First-principles data

Task: estimate the DFT-PBEsol result for the (110) surface of CrFeCoGa [F-43m] (6.0 Å film) (remark: doubtful).
Answer: magnetic moment per atom 0.29 μB per atom

Q: What does DFT-PBEsol give for the (110) surface of TiMnRh2 [P4/mmm] (4.3 Å film)?
A: The magnetic moment per atom is 1.09 μB per atom.

Q: What does DFT-HSE06 give for the (110) tetragonal MgSc3Fe2 surface [P4/mmm] (thickness t = 6.6 Å)?
A: The magnetic moment per atom is 0.50 μB per atom.

Task: estimate the vdW-DF-C09 result for the (110) cubic Ba2PoMnO6 surface [Fm-3m] (thickness t = 5.8 Å) (remark: not the ground state).
Answer: magnetic moment per atom 0.30 μB per atom